Calculated properties

## In5AlP4As2 (space group P3m1, No. 156), -2% biaxial strain in the (0001) plane
DFT-PBEsol results
strain energy per atom: 9.289 meV per atom
half-trace of the in-plane stress tensor (compression negative): -2.937 GPa

## CuPt-ordered InGaAs2 (space group R3m), -1% biaxial strain in the (0001) plane
MACE-MPA-0 (machine-learned potential) results
strain energy per atom: 1.847 meV per atom
half-trace of the in-plane stress tensor (compression negative): -1.119 GPa

## Ge2SiN4 (space group P2_1/m, No. 11), +3% biaxial strain in the (001) plane
SevenNet-0 (machine-learned potential) results
strain energy per atom: 21.13 meV per atom
half-trace of the in-plane stress tensor (compression negative): 9.136 GPa

## LuInGa2O6 (space group R3), -1.6% biaxial strain in the (0001) plane
PET-MAD-S 1.6 (machine-learned potential) results
strain energy per atom: 7.079 meV per atom
half-trace of the in-plane stress tensor (compression negative): -6.382 GPa

## InTeI, two-dimensional (2D) nanosheet, +1.5% uniaxial strain along a shortest lattice vector
RPBE results
strain energy per atom: 0.770 meV per atom
2D uniaxial stress σ (positive in tension): 0.277 N/m

## W3MoO12 (space group I4mm, No. 107), -3% biaxial strain in the (001) plane, other dimensions held
PET-OMAD-S (machine-learned potential) results
strain energy per atom: 40.22 meV per atom
half-trace of the in-plane stress tensor (compression negative): -16.02 GPa

## Ga4P3As (space group Amm2, No. 38), +2.25% uniaxial strain along [100]
GFN1-xTB (tight binding) results
strain energy per atom: 3.184 meV per atom
tension-positive uniaxial stress: 1.985 GPa

## VOF (space group P2_1/c, No. 14), +1% uniaxial strain along [001], other dimensions held
CHGNet 0.3.0 (machine-learned potential) results
strain energy per atom: 0.757 meV per atom
tension-positive uniaxial stress: 2.150 GPa

## Sr2GaAl2Ge (space group Pmm2), -0.75% biaxial strain in the (100) plane
PET-OMat-S (machine-learned potential) results
strain energy per atom: 0.957 meV per atom
half-trace of the in-plane stress tensor (compression negative): -0.768 GPa

## NbVO5 (space group Pmn2_1, No. 31), -1% uniaxial strain along [010]
PET-OMat-S (machine-learned potential) results
strain energy per atom: 0.360 meV per atom
tension-positive uniaxial stress: -0.877 GPa

## FeCo3Ni (space group Cm, No. 8), -2.25% biaxial strain in the (001) plane, other dimensions held
PET-OMat-S (machine-learned potential) results
strain energy per atom: 10.48 meV per atom
half-trace of the in-plane stress tensor (compression negative): -4.151 GPa

## GeSSe, two-dimensional (2D) nanosheet, +1.2% uniaxial strain in its plane, at right angles to a shortest lattice vector
CHGNet 0.3.0 (machine-learned potential) results
strain energy per atom: 0.691 meV per atom
2D uniaxial stress σ (positive in tension): 0.382 N/m

## vacancy-ordered double perovskite Cs2PdI6, +2% uniaxial strain along [110], other dimensions held
DFT-PBEsol results
strain energy per atom: 0.893 meV per atom
tension-positive uniaxial stress: 0.359 GPa

## Cu2InGaO4 (space group P-3m1), -2% biaxial strain in the (10-10) plane
PET-MAD-S 1.6 (machine-learned potential) results
strain energy per atom: 10.05 meV per atom
half-trace of the in-plane stress tensor (compression negative): -6.639 GPa

## Al2InGaO6 (space group P-3m1, No. 164), +1.6% biaxial strain in the (0001) plane, other dimensions held
MACE-MPA-0 (machine-learned potential) results
strain energy per atom: 7.306 meV per atom
half-trace of the in-plane stress tensor (compression negative): 6.650 GPa

## zircon-type CeVO4, -1.6% biaxial strain in the (100) plane
SevenNet-l3i5 (machine-learned potential) results
strain energy per atom: 5.979 meV per atom
half-trace of the in-plane stress tensor (compression negative): -4.188 GPa